DFT results

When zinc molybdate [P2/c] is calculated with DD-r2SCANH with spin-orbit coupling, the theoretical E_gap is 4.1 eV. In experiments on it, the band gap is 3.22 eV (wolframite).
When Zn2SiO5 [Imm2] is calculated with HSE06 hybrid DFT, the theoretical E_gap is 4.4 eV.
We ran HSE06 with spin-orbit coupling on BiMg2O4 [P222_1] and found that its theoretical E_gap is 1.4 eV.
We ran HSE06 hybrid DFT on Y16Bi15CuO48 [P1] and found that its theoretical E_gap is 1.7 eV.
When CaYIO6 [P-31c] is calculated with DD-r2SCANH with spin-orbit coupling, the theoretical E_gap is 6.3 eV.
When AlSiP3 [Pnma] is calculated with HSE06 hybrid DFT, the theoretical E_gap is 0.9 eV.
We ran GGA-PBEsol on Sr2HoBiO6 [P21/c] (remark: 4f levels left out) and found that its theoretical E_gap is 2.2 eV.
When Sr3B2S6 [C2/c] is calculated with HSE06 hybrid DFT, the theoretical E_gap is 3.3 eV.
When AlGeSe [R-3m] is calculated with HSE06 hybrid DFT, the theoretical E_gap is 1.4 eV.
We ran GW (G0W0@r2SCAN) on La3AgSnS7 [P63] (start: r²SCAN) and found that its theoretical E_gap is 3.3 eV.
We ran HSE06 hybrid DFT on SrBi2O6 [P-31m] and found that its theoretical E_gap is 2.8 eV. Measurements on it find an optical gap of 2.0 eV (diffuse reflectance).
We ran HSE06 hybrid DFT on bismuth scandate [R3c] and found that its theoretical E_gap is 4.2 eV.
When Ca3PbTi8F40 [Cm] is calculated with PBE0, the theoretical E_gap is 6.2 eV.
When Sc5Ge2Te2 [Cmce] is calculated with r2SCAN+rVV10, the theoretical E_gap is 0.0 eV.
When Ca7MgV8O16 [C2/m] is calculated with HSE06 hybrid DFT, the theoretical E_gap is 3.2 eV.
We ran DD-r2SCANH with spin-orbit coupling on Sr2Ca2Bi2O [I4/mmm] and found that its theoretical E_gap is 1.1 eV.
We ran HSE06 hybrid DFT on Ca5SeS4 [I4/mmm] and found that its theoretical E_gap is 3.2 eV.
When strontium peroxide [I4/mmm] is calculated with HSE06 hybrid DFT, the theoretical E_gap is 4.7 eV.
We ran HSE06 with spin-orbit coupling on InSiTe3 [R-3] and found that its theoretical E_gap is 1.1 eV.
When (NO2)8Mo(AsF6)7F6 [P-1] is calculated with HSE06 hybrid DFT, the theoretical E_gap is 2.3 eV.
We ran r2SCAN meta-GGA on Sc4Bi3Se [Cmmm] and found that its theoretical E_gap is 0.0 eV.
We ran r2SCAN+rVV10 on Sc4AsTe3 [Cmmm] and found that its theoretical E_gap is 0.0 eV.
When zinc tetraphosphide [P4_12_12] is calculated with HSE06 hybrid DFT, the theoretical E_gap is 1.5 eV.
We ran HSE06 hybrid DFT on Ge2Te3 [P-3] and found that its theoretical E_gap is 2.0 eV.
When RuSi8As8S7 [P1] is calculated with HSE06 hybrid DFT, the theoretical E_gap is 1.5 eV.
When GdAgTe2 [P-42_1m] is calculated with HSE06 hybrid DFT, the theoretical E_gap is 1.5 eV.
We ran HSE06 hybrid DFT on layered lithium niobite and found that its theoretical E_gap is 2.4 eV.
When Tl3TaTe4 [I-43m] is calculated with HSE06 with spin-orbit coupling, the theoretical E_gap is 1.6 eV.
When CsAlO2 [Fd-3m] is calculated with DD-r2SCANH with spin-orbit coupling, the theoretical E_gap is 8.1 eV.
When monoclinic zirconium molybdate [C2/c] is calculated with HSE06 hybrid DFT, the theoretical E_gap is 4.4 eV.
We ran HSE06 hybrid DFT on SrTe2 [Pa-3] and found that its theoretical E_gap is 2.5 eV.
When nitrous oxide [Pnma] is calculated with GW (G0W0@r2SCAN), the theoretical E_gap is 11.1 eV.